First-principles data

Formula, Space group, Theory, Result, experimental value
Ba5Ta2O9Cl2, "P63/mmc, No. 194", DFT (r2SCAN), K/G 2.57; longitudinal acoustic velocity 3.92 km s⁻¹; transverse wave speed c_T 1.98 km s⁻¹; Debye velocity 2.23 km s⁻¹; θ_Debye 239 K; κ_min 0.57 W/(m K), -
C10H6CuN6O8, P-1, r²SCAN+rVV10, theoretical E_gap 1.54 eV, -
V2O3, "P1, No. 1", r²SCAN+U, volume scaling exponent of the magnetic moment 0.26; incompressibility K 151 GPa, "V2O3 (karelianite, R-3c): bulk modulus 175 GPa (isothermal, high-pressure XRD)"
TaV2Te6, "C2/m, No. 12", r²SCAN+rVV10, number of electrons in occupied 5d states per Ta atom 3.9; mean energy of the filled tantalum 5d states measured from the Fermi level -2.82 eV; number of electrons in occupied 3d states per V atom 3.9; mean energy of the filled vanadium 3d states measured from the Fermi level -1.54 eV; number of electrons in occupied 5s states per Te atom 1.8; mean energy of the filled tellurium 5s states measured from the Fermi level -11.12 eV, -
Ta4W3Ir, Pmmm, DFT (r2SCAN), intensity reflection coefficient at 450 nm 54 %; intensity reflection coefficient at 550 nm 58 %; intensity reflection coefficient at 633 nm 63 %; intensity reflection coefficient at 650 nm 63 %, -
Ag2InF6, "P42/mnm, No. 136", DFT (r2SCAN), volume scaling exponent of the magnetic moment 0.03; incompressibility K 78.7 GPa, -
quadruple perovskite BiMn7O12, "C2/m, No. 12", r²SCAN+U, ρλ along the worst axis 62.0 ×10⁻¹⁶ Ω m²; transport spin polarization P_t 100 %, -
Sc2S2ICl, "Pmm2, No. 25", r²SCAN+rVV10, nearest-neighbour Sc–Cl distance 2.52 Å; nearest-neighbour Sc–S distance 2.56 Å; nearest-neighbour Sc–I distance 2.85 Å, -
MnCoPdGa, F-43m, r²SCAN with spin–orbit coupling, Mn orbital moment for magnetization along the a axis 0.010 μ_B; Co orbital moment for magnetization along the a axis 0.042 μ_B; Pd orbital moment for magnetization along the a axis 0.012 μ_B, -
C16H11N3, "P-1, No. 2", r²SCAN+rVV10, theoretical E_gap 1.94 eV, -
Ce2Fe12P7, P-6, DFT (r2SCAN), G-modulus 113 GPa; Young's modulus 269 GPa; Poisson ratio 0.19; ρ 7.40 g cm⁻³; incompressibility K 142 GPa; universal anisotropic index 0.05, -
Zr3Ni3Bi4, I-43d, DFT (r2SCAN), G-modulus 55.9 GPa; Young's modulus 144 GPa; Poisson ratio 0.29; ρ 10.6 g cm⁻³; incompressibility K 114 GPa; universal anisotropic index 0.06, -